Calculated properties

Formula & Space group & Case & Functional & Remark & Result \\
\hline
α-AlF3(01-12) plus one AlF3 unit & - & reaction Al(CF3COO)* + 2 F* → AlF2(CF3COO)(g) at the added Al atom (originally bonded to 5 F), 1.92 nm² cell & ωB97M-V//r²SCAN+rVV10 & not checked against measurements; a state may be metastable & energy change on desorption of the etch product 3.34 eV \\
amorphous multicomponent oxide with In, Ga and Zn cations in a mole ratio of 1:2:1 & - & In atom (bonded to 5 O; 3.24 Å from the defect) at interstitial H (charge -1; as H on metal; nearest metals In at 1.7 Å, Ga at 2.5 Å, Ga at 3.1 Å, Ga at 3.1 Å and In at 3.2 Å) & DFT (r2SCAN) & such values missed their lab check, which had only other elements; a learned potential made the glass; usually not the lowest form at this charge & nuclear quadrupole interaction constant C_Q(¹¹⁵In) -155 MHz; electric field gradient asymmetry parameter 0.60 \\
rhombohedral LaAlO3 & - & C replacing La & hybrid DFT (HSE06) & - & nearest-neighbour distance dNN of C (neighbour: O), charge +1 1.27 Å; C off-site displacement, q = +1 1.60 Å; nearest-neighbour distance dNN of C (neighbour: O), charge -1 1.34 Å; C off-site displacement, q = -1 1.10 Å; nearest-neighbour distance dNN of C (neighbour: O), charge -2 1.51 Å; C off-site displacement, q = -2 1.15 Å \\
fluorinated rutile SnO2(110), with 9.3 F per nm² & - & reaction Sn(C2H5)3* + F* + C2H6(g) → Sn(C2H5)4* + HF(g) at a top Sn atom (originally bonded to 5 O and 1 F), 1.29 nm² cell & HSE06-D3(BJ)//r²SCAN+rVV10 & not checked against measurements; a state may be metastable; sensitive to the slab's thickness & ΔE of ligand uptake 2.43 eV \\
the gas-phase protolysis NbF5 + CH3C(O)OH → Nb(CH3C(O)O)F4 + HF & - & - & PBE0-D3(BJ)//ωB97X-D3(BJ) & the same calculation in ωB97M-V missed its lab check on transition metals' reaction enthalpies & enthalpy of reaction at 298 K -1.7 kJ mol⁻¹ \\
hydroxylated (0001) surface of α-Al2O3 at a bridging OH coverage of 15.3 nm⁻² & - & band of the Al-O stretch of OH bonded to two Al (one mode per cell) at the reacting site after the step O-H* + SiMe2(NMe2)2 → O-SiMe2(NMe2)* + HNMe2, 1.4 nm² cell & r²SCAN+rVV10 & the product may have lower forms & mean bond distance of the stretching bonds 1.812 Å; Cartesian harmonic force constant k coupling the two atoms along their bond 11.2 eV/Å² \\
HfF4···HN(CH3)2 reactant complex on the gas-phase protonolysis pathway to Hf(N(CH3)2)F3 + HF & - & singlet & ωB97X-D3(BJ) & - & separation of the hydrogen and fluorine atoms between which the reaction forms a bond 2.85 Å; Mayer bond order of the H–F bond formed in the reaction 0.00 \\
ZrC & Fm-3m & iron impurity atoms dissolved, rich limits set by the pure elements or spontaneous vacancies, ignoring other compounds & PBEsol on r²SCAN geometries & the same calculation in r2SCAN missed its lab check; this route is in doubt & equilibrium activation energy for diffusion by the Zr vacancy mechanism, relative to its most stable site (Zr-rich limit) 9.73 eV; Q (V_Zr mechanism, equilibrium, C-rich, from the most stable site) 8.76 eV \\
gas-phase dissociative electron attachment e⁻ + NbCl5(PMe3) → NbCl4(PMe3) + Cl⁻ & - & - & PBE0-D3(BJ)//ωB97X-D3(BJ) & not checked against measurements & thermochemical reaction threshold ΔE(0 K) -0.57 eV \\
clean InN(10-10) surface & - & reaction GeH4(g) → GeH3* + H* (dissociative adsorption; GeH3 goes to the N atom and H to the In atom) at two top atoms that face each other across a trough (bare In and bare N), 1.61 nm² cell & r²SCAN+rVV10 & - & zero-point vibrational energy (ZPVE) correction to the barrier height, measured from the adsorbed state -0.02 eV; ZPE correction to the transition state energy, referenced to the separated reactants 0.00 eV; change in zero-point energy on adsorption, before reaction 0.02 eV; ZPE correction to the reaction energy, separated reactants → product 0.01 eV \\
transition state 3 for the HF2⁻-mediated scission of the Si–Si bond in SiF3–SiH(SiH3)2 (model cluster for Si) in water & - & 3 further explicit waters, etchant at 1 mol/L, associative path; at this point: Si-Si breaks and 2 H transfers & ωB97M-V/SMD//B3LYP-D4 & - & Wiberg bond index of the Si–Si bond to the leaving group 0.14; IAO charge on the central Si atom 2.04 e; IAO atomic charge on the departing Si atom -0.41 e \\
diamond (C) & - & substitutional Be paired with a single vacancy, charge -3, spin 1/2, about Cs symmetry, nucleus: C with 4 C at 1.54 to 1.55 Å, 2.47 Å from the atom with the most spin, mean of 4 alike & PBEsol on HSE06 geometries & not a gapped ground state in this method & A_iso(¹³C) 14.5 MHz; b(¹³C) (where A∥ = a + 2b) 2.08 MHz; spin-up minus spin-down electron count in the atom's Voronoi cell 0.016 electrons \\
amorphous multicomponent oxide with In, Ga and Zn cations in a mole ratio of 5:1:6 & - & O atom (of those within 4 Å) whose 1s level changes most at an O vacancy (charge +2) & DFT (r2SCAN) & such values missed their lab check; a learned potential made the glass; some sites aren't minima in HSE06; some sites include a lasting rearrangement of the glass & size of the quadrupole coupling C_Q of ¹⁷O, mean over the 5 sites where it's bonded to 1 In, 1 Ga and 2 Zn 2.76 MHz; mean absolute nuclear quadrupole coupling constant C_Q of oxygen-17 across the 5 sites bonded to 1 indium and 3 zinc neighbours 2.26 MHz \\
HfO2:Y (12.5 cat%) in the monoclinic P21/c phase with compensating V_O on 3.12% of sites & - & clamped to the polar phase's (001) plane at 0% biaxial strain, in its own lowest orientation, one quasi-random Hf28Y4O62 cell & r²SCAN+rVV10 & not checked against measurements & film energy relative to the polar orthorhombic phase (Pca2_1) film -12.2 meV per formula unit \\
Si2H6 on hydroxylated wurtzite ZnO(0001) (5.6 bridging OH/nm²) & - & coverage 0.92 per nm², intact & r²SCAN+rVV10 & the slab has an unscreened polarization field; at best metastable, as a reacted form is lower in r2SCAN+rVV10; a bond of the surface opens; some Bader basins are ill defined & net Bader charge of the adsorbate 0.20 e \\
gas-phase abstraction reaction of H atoms with VCl4 to give VCl3 and HCl & - & - & transition-state theory with Eckart tunneling on PBE0-D3(BJ)//ωB97X-D3(BJ) & not checked against measurements & decadic logarithm of the reaction rate constant in cm³ per molecule per second at 100 °C in the high-pressure limit -10.2; decadic logarithm of the reaction rate constant in cm³ per molecule per second at 200 °C in the high-pressure limit -10.0; decadic logarithm of the reaction rate constant in cm³ per molecule per second at 300 °C in the high-pressure limit -9.9; decadic logarithm of the reaction rate constant in cm³ per molecule per second at 400 °C in the high-pressure limit -9.8 \\
reaction TiCp2* → Ti(Cp)* + (Cp)* on Si-terminated TiSi(210) (axes b < c < a) & - & - & harmonic transition-state theory on r²SCAN+rVV10//rev-vdW-DF2 & the same calculation in rev-vdW-DF2 missed its lab check on barriers; the surface itself rearranges; DFT didn't follow the whole path & lg(k_fwd/s⁻¹) at 200 °C 4.7; lg(k_fwd/s⁻¹) at 300 °C 6.2; lg(k_fwd/s⁻¹) at 400 °C 7.3 \\
O vacancy with added F near the interface of amorphous SiO2 on β-Ga2O3(-201) & - & 1.0 Å into the β-Ga2O3 from interface 1 & HISS & one site in one model; not checked against measurements & passivation reaction energy (negative if exothermic) exchanging atoms with F2 molecules (Fermi level at mid-gap of β-Ga2O3) -5.20 eV; passivation reaction energy (negative if exothermic) from HF, releasing 1/2 H2 (Fermi level at mid-gap of β-Ga2O3) -2.16 eV \\
amorphous Si40O70 cell representing SiOₓ at x = 1.75 & - & one triplet O2 molecule, at one cell's bottleneck, in a ring of 7 Si and 6 O atoms, centred 2.16 Å from the nearest atom of the undisturbed glass, closest contact O to O 2.48 Å & transition-state theory on r²SCAN+rVV10 & not checked against measurements; the glass is a bond-switching model; the search can miss sites where the gas takes an electron or reacts; may hold only below about 10^5 Pa; uncertain by an order of magnitude or more; a real film may be far more permeable & cell-specific log10 permeability (mol/(m s Pa), dilute gas, T = 25 °C) -29.7 \\
Sn & I41/amd & white-tin-type structure, in shear on (010) along [100], other stresses relaxed & DFT (r2SCAN) & - & true (Cauchy) shear stress when sheared by 15.8% 3.20 GPa; true (Cauchy) shear stress when sheared by 16.2% 3.17 GPa; true (Cauchy) shear stress when sheared by 16.6% 2.95 GPa; true (Cauchy) shear stress when sheared by 17.5% 2.94 GPa \\
gaseous AsCl2(SMe) & - & name: dichloro(methanethiolato)arsine & binary-encounter-Bethe (BEB) theory on Hartree-Fock orbitals with an ωB97M-V threshold & this method missed its lab check & maximum total ionisation cross section by electron impact 15.9 Å² \\
[Ti(OH)4(H2O)2](aq) + C6H15NO3 ⇌ [Ti(C6H13NO3)(OH)2](aq) + 4 H2O & - & ligand, in any protonation state: triethanolamine & LC-ωPBE-D3(BJ)/SMD//B3LYP-D4 with no outer waters & not checked against measurements, and ωB97M-V/SMD's mean absolute error on binding constants is 9.3 log units & decadic logarithm of Keq at 25 °C 16.7 \\
(101) face of alpha-cristobalite SiO2 with 2.4 O-bound trimethylsilyl groups and 2.4 OH groups per square nanometre & - & C atom (in a molecule with no bond to the surface; bonded to H, C and N; 0.5 Å above the adsorbate-free surface's top heavy atom) of intact adsorbed imidazole, coverage 0.61 per nm² & r²SCAN+rVV10 & one of several forms of this termination & internuclear distance of the carbon-hydrogen bond 1.08 Å; interatomic distance between bonded C atoms 1.37 Å; internuclear distance of the carbon-nitrogen bond 1.37 Å \\
amorphous multicomponent oxide with In, Ga and Zn cations in a mole ratio of 5:1:3 & - & O atom (bonded to 2 In and 2 Zn; 3.45 Å from the defect) at interstitial H (charge -1; as a hydroxyl; nearest metals Zn at 2.3 Å, In at 2.6 Å, Ga at 2.8 Å, In at 2.9 Å and Zn at 3.0 Å) & DFT (r2SCAN) & not checked against measurements; a learned potential made the glass; it may ionize in a larger cell; metals trap two of the electrons, and in HSE06 such forms are almost never as stable as charge +1; without the cell's charged background, about 0.2 eV higher per unit of positive charge; with the core hole its sign may differ & O 1s binding energy shift without final-state effects, relative to the O average in the defect-free film 0.34 eV; O 1s BE shift (initial state only, same atom, defective minus pristine) 0.14 eV \\
reaction Ni(CH3C(O)CHC(CH2)O)(acac)* → Ni(acac)* + CH3C(O)CHC(CH2)O* on Al-terminated NiAl(100) & - & acac: acetylacetonate & harmonic transition-state theory on optB88-vdW//rev-vdW-DF2 & the same calculation in rev-vdW-DF2 missed its lab check on barriers; the barrier may be far too high, as the path may not begin at the reactant's lowest pose & lg(k_fwd/s⁻¹) at 200 °C 5.3; lg(k_fwd/s⁻¹) at 300 °C 6.9; lg(k_fwd/s⁻¹) at 400 °C 7.9; log10 of the backward rate constant in site⁻¹ s⁻¹ at 300 °C and unit coverages -2.9 \\
bare monoclinic HfO2(-111) & - & Cl atom (in Cl2Si; bonded to Si) of the adsorbed product of the step SiCl3* → SiCl2* + Cl* (earlier: Si2Cl6 dissociates at its bond to SiCl3; SiCl3 = trichlorosilyl), coverage 0.76 per nm² & r²SCAN on r²SCAN+rVV10 geometries & the product may have lower forms & Bader effective charge of chlorine in the ground state -0.72 e; net Bader charge of the core-ionized chlorine atom, core-hole charge included 0.04 e; change in adsorbate Bader electron population from the ground state to the core-hole state (overestimates electron transfer) 0.22 \\
gaseous Se(NEtMe)2 & - & name: bis(ethylmethylamido)selenium & ωB97M-V without VV10//ωB97X-D3(BJ) & not checked against measurements & static electronic polarizability (αxx + αyy + αzz)/3 18.2 Å3 \\
diffusion of the pair of substitutional Ru and a vacancy on Al sites in bulk CsCl-type RhAl & - & - & DFT (PBEsol) & not checked against measurements; not relaxed in its magnetic state; a lower path may exist & migration energy 3.47 eV \\
wurtzite GaN & - & B replacing Ga paired with Mn replacing Ga, charge 0, spin 2, about C1 symmetry, nucleus: Ga with 4 N at 1.93 to 1.99 Å, 3.12 Å from the atom with the most spin & DD-PBE0 on HSE06 geometries & - & ⁶⁹Ga quadrupole coupling constant -7.14 MHz; spin-up minus spin-down electron count in the atom's Voronoi cell 0.010 electrons \\
the reactant complex of the gas-phase protolysis Ti(CH3)Cl3 + HN(CH3)2 → Ti(N(CH3)2)Cl3 + CH4 & - & singlet & PW6B95-D3(BJ)//ωB97X-D3(BJ) & not checked against measurements & enthalpy minus the summed enthalpies of the isolated reactants, all at 298 K -70.2 kJ mol⁻¹ \\
hydroxylated monoclinic ZrO2(-111) surface (4.5 bridging OH/nm²) & - & surface O atom (bonded to H and Zr; accepting an H bond from O; 0.4 Å above the adsorbate-free surface's top heavy atom) beside intact adsorbed H2O2, coverage 0.75 per nm² & r²SCAN on r²SCAN+rVV10 geometries & at best metastable, as a reacted form is lower; a bond of the surface opens & Bader effective charge of oxygen in the ground state -1.28 e; net Bader charge of the core-ionized oxygen atom, core-hole charge included -0.78 e \\
H adsorbed on the Si-terminated (112) surface of tetragonal WSi2 with 4.8 preadsorbed F atoms per nm² & - & 1.24 nm² cell & rev-vdW-DF2 & - & net Bader charge of the adsorbate -0.28 e; change in work function due to adsorption -0.04 eV; highest harmonic vibrational frequency of the adsorbate 1840 cm-1 \\